Calculated properties

At the GGA-PBEsol level, Co_6 on fully CH₃-terminated Si(111) (one CH₃ on each top Si atom) (most stable structure located, not reacted with the substrate) (remark: the same calculation in r2SCAN+rVV10 missed its lab check; an atom lies within the surface; includes the cost of raising sunken adatoms to the surface; a larger cell may hold a lower, longer shape; rests on an intact structure that is metastable against reacting with the surface) shows an Eb/n relative to isolated adatoms (positive = attractive) of -1.22 eV.

At the harmonic transition-state theory on optB88-vdW//rev-vdW-DF2 level, the reaction step from Al(CH₃)₃F* and MoOF₃* to Al(CH₃)₂F* and MoO(CH₃)F₃* on the Mo(110) facet (remark: the same calculation in rev-vdW-DF2 missed its lab check on barriers; a pose with a barely broken bond is lower; only an estimate, as no saddle converged; further bonds break past the saddle) shows a log10 of the site-normalized backward rate constant in s⁻¹ at unit coverages, 300 °C of 6.1.

At the RPBE level, a S interstitial defect (Sᵢ) in Ir (Fm-3m) (remark: not checked against measurements) shows a formation energy above that of the most favorable S site of 2.30 eV.

At the ωB97M-V/C-PCM//B3LYP-D4 level, the aqueous cleavage of the Si-O bond of Si(OH)3-OSO2OH (a cluster model of SiO2 in sulfuric acid) by water (3 additional explicit water molecules, pure water, associative mechanism) (remark: this method missed its lab check) shows a G(reactant complex) − G(separated reactants) at 25 °C of -21.7 kJ mol⁻¹, a ΔG‡(TS1) vs. separated reactants (Si–O formation, 25 °C) of -4.1 kJ mol⁻¹, a Gibbs free energy change for forming the intermediate adduct from the separated reactants at 25 °C of -5.0 kJ mol⁻¹, a Gibbs free energy of TS2 (Si–O bond cleavage with H transfer) relative to the separated reactants at 25 °C of 12.0 kJ mol⁻¹ and a ΔG of the product complex vs. separated reactants (25 °C) of -28.2 kJ mol⁻¹.

According to r2SCAN+rVV10, the band of the symmetric Al-O stretch of OH bonded to two Al (mixed with the skeletal bend at Al bonded to five O; one mode per cell) on amorphous Al₂O₃ with a surface OH density of 7.2 nm⁻² (cell area 1.1 nm²) (remark: one small patch, and a learned potential made the glass) has a mean internuclear distance r of the bonds taking part in the stretch of 1.833 Å and an interatomic force constant along the bond axis, from the Cartesian Hessian of 9.9 eV/Å².

At the rev-vdW-DF2//r2SCAN+rVV10 level, tricarbonyl(trimethylenemethane)ruthenium adsorbed on a full inhibitor layer of 1-hexyne (bound by BuCCH → C6H9* + ½ H2; 6.3 per nm²), less one molecule per cell, on clean Ru(0001) (1.57 nm² supercell) (remark: not checked against measurements) shows an adsorption energy for molecular (undissociated) adsorption, negative if favourable of -0.36 eV.

At the r²SCAN level, a free-standing 3.98 nm thick (110) film of Ta (Im-3m) ([1-1-1] transport, 17 ML slab, 300 K) (remark: not checked against measurements) shows a ballistic electrical conductance per unit width with a rigid -0.2 eV shift of the Fermi level of 79.5 G₀/nm, a ballistic electrical conductance per unit width with a rigid -0.1 eV shift of the Fermi level of 76.8 G₀/nm, a ballistic electrical conductance per unit width with a rigid +0.1 eV shift of the Fermi level of 68.3 G₀/nm and a ballistic electrical conductance per unit width with a rigid +0.2 eV shift of the Fermi level of 65.0 G₀/nm.

According to r2SCAN-D4//ωB97X-D3(BJ), the gas-phase dissociative electron attachment e⁻ + C2F2 → C2F + F⁻ (parent molecule: difluoroacetylene) (remark: not checked against measurements) has a thermochemical reaction threshold ΔE(0 K) of 1.92 eV.

At the RPBE + dilute-defect thermodynamics level, Cu vacancy in CuAl (C2/m) (the 2a Cu site, cell with β = 125°) (remark: not checked against measurements) shows an effective defect formation energy in the stoichiometric compound at low temperature of 0.63 eV.

According to HSE06-D3(BJ)//r2SCAN+rVV10, the reaction La* + Cl* + CH3COOH(g) → La(CH3COO)* + HCl(g) at a top La atom (originally bonded to 8 Cl) on LaCl₃ (10-10) (1.96 nm² surface cell) (remark: not checked against measurements) has an energy of reaction for ligand uptake of -0.36 eV.

According to r2SCAN+rVV10, the reaction O-H* + Ru(dmpd)2 → O-Ru(dmpd)* + Hdmpd (Ru(dmpd)2 = bis(2,4-dimethylpentadienyl)ruthenium) on β-Si₃N₄(0001) surface with OH and NH densities of 6.0 and 6.0 nm⁻², respectively (1.50 nm² supercell) (remark: this method missed its lab check on barriers; a lower path may exist; the saddle may be that of another motion; the slab has a lower form) has an energy barrier with respect to the adsorbed state of 1.03 eV and an apparent activation energy relative to the separated reactants of 0.13 eV.

According to r²SCAN, an O atom (bonded to 1 In, 2 Ga and 1 Zn; 3.86 Å from the defect) at an O vacancy holding one H (charge +1; as H on metal; the missing O was bonded to 2 Ga and 2 Zn; nearest metals Zn at 1.7 Å, Ga at 1.7 Å, Ga at 2.3 Å, Zn at 2.6 Å and Zn at 3.6 Å) in InGaZnO₄ in the amorphous phase (remark: such values missed their lab check; a learned potential made the glass) has a ¹⁷O QCC (C_Q) of 3.69 MHz and an electric field gradient asymmetry parameter of 0.58.